DFT results

## TaNbNi₃ (P4mm), periodic 1/1 multilayer
MGGAC results
density of states within about 0.4 eV of the Fermi level: 0.547 states/eV per atom

## CuAgCd₁₀ (P4/mmm), periodic 2/2 multilayer
DFT-PBEsol results
density of states within about 0.4 eV of the Fermi level: 0.346 states/eV per atom

## SrAu₂Sn₂ (P4/nmm)
rev-vdW-DF2 results
density of states within about 0.4 eV of the Fermi level: 0.425 states/eV per atom

## MnFeCo₂Si₂ (Pmc2₁), periodic 1/1 multilayer
DFT-PBEsol results
density of states within about 0.4 eV of the Fermi level: 0.810 states/eV per atom
spin polarisation near the Fermi level: -25.41 %
largest spin moment on one atom: 2.666 μB

## Zr₂WSi₂ (P4/mbm)
DFT-r2SCAN results
density of states within about 0.4 eV of the Fermi level: 0.344 states/eV per atom

## Ag4InGa (Amm2), 1 + 1 superlattice
r2SCAN+SOC results
density of states within about 0.4 eV of the Fermi level: 0.267 states/eV per atom

## TaCo (Pm3̄m)
MS-PBEl results
remark: not the ground state
density of states within about 0.4 eV of the Fermi level: 0.484 states/eV per atom
spin polarisation near the Fermi level: 41.70 %
largest spin moment on one atom: 1.600 μB

## Zr2MoWSe8 (Pm), 2 + 2 superlattice
r2SCAN+D3(BJ) results
density of states within about 0.4 eV of the Fermi level: 0.498 states/eV per atom

## MoWCo8Pt2 (P-4m2), 1 + 1 superlattice
AM05 results
remark: doubtful
density of states within about 0.4 eV of the Fermi level: 1.508 states/eV per atom
spin polarisation near the Fermi level: -47.61 %
largest spin moment on one atom: 1.104 μB

## TaTi (P-3m1), 2 + 2 superlattice
DFT-r2SCAN results
density of states within about 0.4 eV of the Fermi level: 1.288 states/eV per atom

## cubic perovskite CaNbO3 (Pm-3m)
TASK results
density of states within about 0.4 eV of the Fermi level: 0.232 states/eV per atom

## Ba₂Au₃Al₄As (P4̄m2)
DFT-r2SCAN results
density of states within about 0.4 eV of the Fermi level: 0.488 states/eV per atom

## Mg2PtCu3 (R-3m)
DFT-r2SCAN results
density of states within about 0.4 eV of the Fermi level: 0.281 states/eV per atom

## A15 V3Au (Pm-3n)
DFT-PBEsol results
density of states within about 0.4 eV of the Fermi level: 1.397 states/eV per atom

## Pd4Ag2ZnHg (P4/mmm), 1 + 1 superlattice
DFT-HSE06 results
remark: doubtful: it relaxed to a cell whose proportions differ from the given one's by over 8%
density of states within about 0.4 eV of the Fermi level: 0.213 states/eV per atom

## CaYPd4Si2P2 (P4mm), 1 + 1 superlattice
MN15-L results
remark: doubtful: the k-mesh, or the interpolation on it, may be too coarse
density of states within about 0.4 eV of the Fermi level: 0.377 states/eV per atom